Within DFT-r2SCAN, CsVWO6 (Cc) is found to have a magnetization M of 0.00 μB per atom.
Sr2Y6SbSe7 (Fm-3m) was studied in DFT-PBEsol, where its magnetization M equals 0.00 μB per atom.
Within DFT-r2SCAN, BaSr3Si2O8 (P21) is found to have a magnetization M of 0.00 μB per atom.
WOsB₂ (P-6m2) was studied in DFT-r2SCAN, where its magnetization M equals 0.00 μB per atom.
Cs₄TeI₂ (I4/mmm) was studied in r2SCAN+rVV10, where its magnetization M equals 0.00 μB per atom.
Na₂MnTiS₄ (P2/m) was studied in DFT-r2SCAN (remark: the magnetic order is undecided), where its magnetization M equals 0.62 μB per atom.
Within DFT-r2SCAN, Os₂Si (Fm-3m) is found to have a magnetization M of 0.00 μB per atom.
FeNi2Pt (P4/mmm) was studied in DFT-r2SCAN, where its magnetization M equals 1.33 μB per atom.